DFT results

PET-MAD-S 1.6 (machine-learned potential) run on Hf2TaNbV8 (space group R3m) finished: bulk modulus = 131 GPa
EAM (force field) run on TaWMo2 (space group Fm-3m, no. 225) finished: bulk modulus = 254 GPa
PBE run on Be2AlNi3 (space group P-3m1, no. 164) finished: bulk modulus = 169 GPa
CHGNet 0.3.0 (machine-learned potential) run on CoNiZr2O6 (space group R3, no. 146) finished: bulk modulus = 111 GPa
r2SCAN run on Y3ScPt4Bi4 (space group P-43m) finished: bulk modulus = 100 GPa
MACE-MPA-0 (machine-learned potential) run on ErRuNiSi2 (space group I-4m2, no. 119) finished: bulk modulus = 149 GPa
EAM (force field) run on Mo6AlPt (space group Pm-3, no. 200) finished: bulk modulus = 231 GPa
PBEsol run on In4AsPN2 (space group P-42m) finished: bulk modulus = 87 GPa
GFN1-xTB (tight binding) run on Al2Ga4P3As3 (space group P1, no. 1) finished: bulk modulus = 60 GPa
PET-OMat-S (machine-learned potential) run on Cu2AlBSe4 (space group I-4, no. 82) finished: bulk modulus = 74 GPa
PET-MAD-S 1.6 (machine-learned potential) run on GeBiTe2 (space group P2/m, no. 10) finished: bulk modulus = 49 GPa
MACE-MPA-0 (machine-learned potential) run on SnGe2SiO8 (space group C2) finished: bulk modulus = 16 GPa
PET-OMat-S (machine-learned potential) run on TiTaSi2 (space group Immm, no. 71) finished: bulk modulus = 158 GPa
MACE-MPA-0 (machine-learned potential) run on ordered Mg0.4Zn0.6O (space group R3m, no. 160) finished: bulk modulus = 124 GPa
PET-MAD-S 1.6 (machine-learned potential) run on SnGe2SeTe2 (space group P3m1) finished: bulk modulus = 28 GPa
PBE run on Ag3Pd (space group Pm-3m, no. 221) finished: bulk modulus = 107 GPa
PBEsol run on ordered Sn0.25Si0.75C (space group P-43m, no. 215) finished: bulk modulus = 196 GPa
SevenNet-0 (machine-learned potential) run on YInO3 (space group C2/m, no. 12) finished: bulk modulus = 115 GPa
PET-MAD-S 1.6+D3(BJ) (machine-learned potential) run on MoPBr (space group P63mc, no. 186) finished: bulk modulus = 54 GPa
r2SCAN run on ordered Ta0.5Nb0.5 (space group Pm-3m, no. 221) finished: bulk modulus = 189 GPa
PBEsol run on HfWO4 (space group Cmmm, no. 65) finished: bulk modulus = 252 GPa
SevenNet-l3i5 (machine-learned potential) run on BaScO2F (space group P4/mmm, no. 123) finished: bulk modulus = 114 GPa
MACE-MPA-0+D3(BJ) (machine-learned potential) run on ordered InP0.8As0.2 (space group I-4m2, no. 119) finished: bulk modulus = 70 GPa
MACE-MPA-0 (machine-learned potential) run on NaLiTa2O6 (space group R3, no. 146) finished: bulk modulus = 103 GPa
PBE run on ordered Al0.5Ga0.5As (space group P4/mmm, no. 123) finished: bulk modulus = 77 GPa
PBE run on Ti4CrFe2Ni (space group R3m, no. 160) finished: bulk modulus = 177 GPa
MACE-MPA-0 (machine-learned potential) run on Hf3Zr2N5 (space group R-3m) finished: bulk modulus = 267 GPa
SevenNet-l3i5 (machine-learned potential) run on Fe3Co2Ni (space group P-3m1, no. 164) finished: bulk modulus = 85 GPa
GFN1-xTB (tight binding) run on InGa3AlP4As (space group Cm) finished: bulk modulus = 69 GPa
MACE-MPA-0+D3(BJ) (machine-learned potential) run on TiSiO4 (space group I41md, no. 109) finished: bulk modulus = 258 GPa
LDA run on InGaAlAs3 (space group P3m1) finished: bulk modulus = 70 GPa
PET-OMat-S (machine-learned potential) run on Y2Sc2InN5 (space group I4/mmm, no. 139) finished: bulk modulus = 163 GPa